{"compound": "GaTa4Te4Se4", "space_group": "F-43m", "method": "r²SCAN", "polarization contrast in reflectance at 555 nm [points]": 0}
{"compound": "IrSr2O5", "space_group": "Pnma, no. 62", "method": "r²SCAN", "volume per atom [Å3/atom]": 13.5}
{"compound": "ordered GeSe0.25S0.75", "space_group": "P-1, no. 2", "method": "r2SCAN+D4", "lattice thermal conductivity along the most conductive direction at room temperature (dispersion-corrected r2SCAN) [W/(m K)]": 7.5}
{"compound": "In5Se8", "space_group": "F-43m", "method": "Meep, on r2SCAN+rVV10", "wire-grid polarizer extinction ratio at 365 nm [dB]": 13.2, "wire-grid polarizer transmittance at 365 nm [%]": 77}
{"compound": "Pd5La", "space_group": "P6/mmm, no. 191", "system": "(11-21)-oriented surface", "method": "PBEsol", "γ_surf [J/m^2]": 1.51}
{"compound": "MgHgGe2P4", "space_group": "I-4", "method": "HSE06", "theoretical minimum direct energy gap [eV]": 1.77, "theoretical SOC-corrected band gap [eV]": 1.75}
{"compound": "Cu4SrAs2", "space_group": "R-3m, no. 166", "method": "rev-vdW-DF2", "ρ_calc [g/cm^3]": 6.88, "ΔE vs. competing phases [meV per atom]": 40, "total density of states (TDOS) at E_F [per eV per atom]": 0.21}
{"compound": "GaCdSbTe", "space_group": "R3m, no. 160", "method": "derived from AMSET without the carriers' screening of phonons (r2SCAN's bands fitted to HSE06's, with spin-orbit coupling), and from the phonons' Boltzmann equation (r2SCAN+rVV10)", "peak p-type ZT at 600 K with the lattice thermal conductivity scaled from 300 K": 0.303}